DFT results

gas-phase dissociative electron attachment e⁻ + ZrCpBr3 → ZrCpBr2 + Br⁻ | r2SCAN-D4//ωB97X-D3(BJ) (remark: not checked against measurements) | 0 K thermochemical limit for the reaction: 0.75 eV
the gas-phase dissociative ionization e⁻ + MgCl(OtBu) → MgCl⁺ + OtBu + 2 e⁻ | r2SCAN-D4//ωB97X-D3(BJ) (remark: not checked against measurements) | 0 K thermochemical limit for the reaction: 11.66 eV